Simulation summary

Calculations on Mn2Ir3Pt3B2 in P4mm with DFT-PBE yield a calculated density of 15.07 g/cm^3, a mean nearest-neighbor separation of 2.226 Å, a cell length a of 4.151 Å, a cell parameter along the c axis of 8.269 Å and an avg. 1NN shell distance (Mn site) of 3.020 Å.
With DFT-PBEsol, we obtain for Pd4GeSi in P-6m2 a calculated density of 10.23 g/cm^3, a mean nearest-neighbor separation of 2.536 Å, a cell length a of 4.210 Å, a cell parameter along the c axis of 5.565 Å and an avg. 1NN shell distance (Pd site) of 2.733 Å.